Calculated properties

We ran hybrid DFT (HSE06) on CaTiIrAl (P4222) and found that its calculated band gap is 0.44 eV.
When cadmium oxide (CdO) (Fm3̄m, no. 225) (+2% (110) biaxial strain, out-of-plane dimension fixed) is calculated with r²SCAN-L, the calculated band gap is 0.00 eV. In the lab, unstrained CdO (Fm-3m) shows an optical gap of 2.5 eV.
When VTa₅C₆ (C2/m, no. 12) is calculated with DFT (r2SCAN), the calculated band gap is 0.00 eV.
When Ti4C2AsSe (P-6m2) is calculated with DFT (LDA), the calculated band gap is 0.00 eV.
When Ba₂PbZr₃O₉ (C2, no. 5) ((100) in-plane biaxial strain of +1.2%) is calculated with r²SCAN+rVV10, the calculated band gap is 3.85 eV.
We ran M06-SX on PbCd₂Se₃ (P2₁/m, no. 11) and found that its calculated band gap is 0.98 eV.
We ran hybrid DFT (HSE06) on lakargiite (calcium zirconate) and found that its calculated band gap is 5.70 eV.
We ran DFT-PBEsol on SnZn₄Se₅ (I4/mmm, no. 139) and found that its calculated band gap is 0.00 eV.